Task: estimate the DFT (r2SCAN) result for Gd3SnO (Pm-3m).
Answer: volume 22.6 Å3/atom

Q: What does r²SCAN+rVV10 give for Ti2NiRhSb2 (R3m)?
A: The volume is 18.0 Å3/atom.

Task: estimate the r²SCAN, with faces that a learned potential relaxed and DFT didn't result for Hf15SnO32 (P1).
Answer: E_f (5 nm NP, from slabs relaxed by MLIP, not DFT) -3.518 eV per atom

Task: estimate the DFT (r2SCAN) result for the (10-1) surface plane of Zr6C3O2 (C2/m).
Answer: WF 2.88 eV

Task: estimate the DFT (r2SCAN) result for the (101) surface of Cu3Mo2O9 (Pnma).
Answer: VBM depth below vacuum 6.67 eV

Q: What does DFT (r2SCAN) give for the (221) surface plane of Zr2N (P42/mnm)?
A: The surface formation energy is 2.23 J m-2.

Task: estimate the r²SCAN+U result for Ba5SrLa2Fe4O15 (Cc).
Answer: ΔEf -2.75 eV per atom

Task: estimate the DFT (r2SCAN) result for Cu15Ge4 (I-43d).
Answer: magnetic moment 0.00 μB per atom

Task: estimate the DFT (r2SCAN) result for Y2SiS (Cmcm).
Answer: volume 21.5 Å3/atom

Task: estimate the r²SCAN+rVV10 result for the (101) surface plane of chalcopyrite silver indium sulfide.
Answer: ionisation potential from a semi-local functional 5.88 eV and electron affinity χ from a semilocal functional 5.01 eV

Q: What does r²SCAN+rVV10 give for interstitial Ga in luzonite-type In3GaAs4 (P-43m)?
A: The Ga binding energy (one added atom) is -2.40 eV, the relaxation volume Ω_rel of an interstitial gallium atom is 26.2 Å3 and the change in total magnetic moment of the cell on adding one Ga atom is 0.00 μ_B.

Task: estimate the r²SCAN+U result for MoO3 (molybdenum(VI) oxide) (Ama2).
Answer: surface oxygen vacancy formation energy 2.56 eV

Q: What does DFT (r2SCAN) give for Hf4Zn2O (C2/m)?
A: The G-modulus is 84 GPa and the Young's modulus (Y) is 211 GPa.

Q: What does hybrid DFT (HSE06) give for La2BeGa2O7 (P-421m)?
A: The volume is 13.2 Å3/atom.

Task: estimate the r²SCAN+U result for Ni2FeSbO6 (R3).
Answer: ΔEf -1.51 eV per atom

Task: estimate the DFT (r2SCAN) result for Cd15Be8NbO24 (P1).
Answer: bulk modulus K 110 GPa